Formula  Case  Functional  Remark  Si–Si distance between the attacked center and the leaving atom [Å]  Si(attacked)–N(molecule) distance [Å]  d(N_molecule–H_transferred) [Å]  Separation between the departing silicon and the hydrogen being transferred [Å]
amorphous SiC:H with a hydrogen content of 42 at.% (simulation cell Si40C44H60)  reaction Si-Si + NH3 → Si-NH2 + H-Si of one molecule with one Si-Si bond, at one 2.39 Å bond picked for a low transition state, with the attacked Si bonded to 2 C and 2 Si, and the leaving Si to 1 H, 2 C and 1 Si at angles of 98°, 116° and 116° to the bond, with the molecule beside it, before it reacts  r²SCAN+rVV10  the glass is a bond-switching model  2.38  4.48  1.02  5.33